YCu2ScS4(100) surface (space group P2/m); r2SCAN; surface energy σ: 0.37 J/m²
V2Re(103) surface (space group I4/mmm); LDA; surface energy σ: 3.53 J/m²
Hf2TiGe2(110) surface (space group P4/mbm); r2SCAN; surface energy σ: 2.13 J/m²
SrLaSiO3N(010) surface (space group Pnma); r2SCAN; surface energy σ: 0.99 J/m²
IrSb3 (space group Im-3), (110) surface; r2SCAN+rVV10; surface energy σ: 1.33 J/m²
LiMg2AlO4 (space group Cmmm), (021) surface; r2SCAN; surface energy σ: 1.04 J/m²
C14 HfAl2(21-30) surface (space group P63/mmc); r2SCAN; surface energy σ: 1.85 J/m²
SiP2O7 (silicon diphosphate) (space group P63/m), (10-10) surface plane; r2SCAN+rVV10; surface energy σ: 1.13 J/m²
La4Pd6O19(110) surface (space group I23); r2SCAN; surface energy σ: 1.28 J/m²
Ca2Y2O5(0001) surface (space group P63mc); r2SCAN+rVV10; surface energy σ: 0.47 J/m²
Li2HgIn2S5(312) surface (space group Cm); r2SCAN; surface energy σ: 0.50 J/m²
Li3Ti3Nb5Co8Si8(021) surface (space group Amm2), non-spin-polarized; r2SCAN (remark: may be polar); surface energy σ: 2.23 J/m²
Pd6SiAs(210) surface (space group Pmc21); r2SCAN; surface energy σ: 1.29 J/m²
AlRuO3(10-17) surface (space group R32); r2SCAN (remark: may be polar); surface energy σ: 2.21 J/m²
Co16Si7BP8(100) surface (space group P1), non-spin-polarized; r2SCAN; surface energy σ: 2.18 J/m²
Be2GeTe4(100) surface (space group I-42m); r2SCAN+rVV10; surface energy σ: 0.52 J/m²
Lu5CdSc5SiO18(001) surface (space group P1); r2SCAN (remark: may be polar); surface energy σ: 1.16 J/m²
CaY6ThCON6 (space group P4/mmm), (001) surface; r2SCAN+rVV10; surface energy σ: 1.10 J/m²
LiBa3SiTe4I3 (space group P63), (20-21) surface; r2SCAN; surface energy σ: 0.30 J/m²
MgSi4C3N2(101) surface (space group I-4m2); r2SCAN+rVV10 (remark: may be polar); surface energy σ: 3.10 J/m²
BaY2F8 (space group C2/m), (021) surface; r2SCAN; surface energy σ: 0.67 J/m²
Ni3Cr4O9 (space group C2/c), (111) surface; r2SCAN (remark: may be polar); surface energy σ: 1.69 J/m²
Cs6Pb5InBr18 (space group P1), (10-1) surface; r2SCAN+rVV10; surface energy σ: 0.27 J/m²
BiGeSe2I(10-1) surface (space group C2/m); r2SCAN+D4; surface energy σ: 0.25 J/m²